First-principles data

OFR2 gives Re6SiV5 (Cmmm) (remark: doubtful: it includes the strain energy of another functional's geometry) an E_f of -0.39 eV per atom.